When Sc<sub>3</sub>Be<sub>8</sub>P<sub>8</sub> [P-3m1] is calculated with DFT-PBEsol, the electrical resistivity at 300 K is 30.0 uOhm cm.

We ran r2SCAN+rVV10 on RaPb2As2 [R-3m] and found that its net spin moment is 0.00 μB per atom.

When Ba2O [Ibam] is calculated with DFT-HSE06, the net spin moment is 0.00 μB per atom.

When ZrPtSi [Pnma] is calculated with DFT-r2SCAN, the formation energy from the elements is -1.24 eV per atom.

We ran DFT-r2SCAN on Na<sub>8</sub>Sb<sub>2</sub>S<sub>9</sub> [P-3m1] and found that its formation energy from the elements is -0.93 eV per atom.

We ran DFT-r2SCAN on PtHgIn [F-43m] and found that its density is 12.85 g/cc, its energy above the convex hull of competing phases is 108 meV atom⁻¹, its cohesive energy is 3.16 eV per atom and its DOS at E<sub>F</sub> is 0.39 per eV per atom.

We ran r2SCAN, of the electrons alone, at long wavelengths on LiBeBr<sub>3</sub> [C2/c] and found that its birefringence magnitude is 0.014 and its index of refraction is 1.818.

We ran DFT-r2SCAN on FeCoAl<sub>2</sub> [P4/mmm] and found that its average volume per atom is 11.9 Å3/atom.